| compound | space group | system | method | mean atomic volume [Å^3/atom] |
|---|---|---|---|---|
| CsRbLi2Zn2O4 | C222 | +2% [001] uniaxial strain | r2SCAN+D3(BJ)-ATM | 15 |
| HgZn3Te4 | Cm | - | DFT-PBEsol | 29 |